Computed values

formula, symmetry, case, functional, "g(EF), electronic density of states per atom at the Fermi level [states/(eV atom)]"
Au, "Fm-3m, #225", "suspended 1.33 nm diameter [110]-oriented nanowire, 23 atoms per unit cell", r²SCAN, 0.265
IrAl, "Pm-3m, #221", "suspended 1.47 nm diameter [100]-oriented nanowire, modeled as a periodic Al19Ir19 cell of 38 atoms", RPBE on rescaled r²SCAN geometries, 0.380